Compound, Symmetry, Case, Functional, Remark, Result, experiment
Mg2 Pd3 Sc1, P4/mmm, -, MACE-MPA-0 (machine-learned potential), -, formation energy -0.80 eV/atom, -
Ag5 Ba2 Y2 Zn3, P1, -, LDA, doubtful: it includes the strain energy of another functional's geometry, formation energy -0.21 eV/atom, -
Au1 Ni2 Zn1, C2/m, -, HSE, doubtful: the cell isn't fully relaxed, calculated band gap 0.00 eV, -
Se1 Te1 Zn2, P3m1, -, HSE, -, calculated band gap 1.48 eV, "ZnSe0.5Te0.5 (alloy, F-43m): band gap = 2.3 eV"
In1 N1 Sn2, R3m, -, MACE-MPA-0 (machine-learned potential), -, lowest optical phonon at the zone centre (negative if imaginary) -34.42 cm⁻¹, -
Cl3 Rb1, R-3m, -, DD-r²SCANH, -, calculated smallest direct gap 6.473 eV, -
magnesium nitride, P6_3/mmc, -2.25% biaxial strain parallel to (0001), GGA-PBEsol, -, lowest optical phonon at the zone centre (negative if imaginary) 134.7 cm⁻¹, -
Ag2 C1 Cs2 Si3, Pmm2, -, r²SCAN+D3(BJ), -, formation energy 0.66 eV/atom, -